First-principles data

Within r²SCAN molecular dynamics, one impact of a neutral 25 eV Ar atom on m-HfO2(-111) fluorinated to 18.3 F atoms/nm² (incident along the normal, on a line that passes 1.88 Å from F 1.8 Å above the top and 1.18 Å from F 1.2 Å above the top, slab temperature 0 K, depth below the host's uppermost atom (above it counts as negative)) (remark: one trajectory, not a mean) is found to have a distance between the projectile and the closest atom at time 1.2 fs of 3.23 angstrom, a distance between the projectile and the closest atom at time 7.1 fs of 2.73 angstrom, a distance between the projectile and the closest atom at time 13.1 fs of 2.25 angstrom, a distance between the projectile and the closest atom at time 19.3 fs of 1.80 angstrom, a distance between the projectile and the closest atom at time 22.1 fs of 1.72 angstrom and a distance between the projectile and the closest atom at time 27 fs of 1.82 angstrom.